Computed values

Crystal, Case, Method, Remark, Bulk-referenced ionization potential (average of the two surfaces) [eV]
"substrate-free ZrO2 film 12 cation layers thick, cut parallel to the (001) plane of the tetragonal P42/nmc crystal", "indices based on a 3.6 × 3.6 × 5.2 Å unit cell, bare surfaces", one-shot HSE06 on r²SCAN+rVV10 orbitals and geometries, this method missed its lab check; the k-mesh can miss a band edge, 8.90
unsupported 8-cation-layer HfO2 (010) slab cleaved from the monoclinic P21/c phase, without adsorbed species, one-shot HSE06 on r²SCAN+rVV10 orbitals and geometries, this method missed its lab check; the k-mesh can miss a band edge, 8.99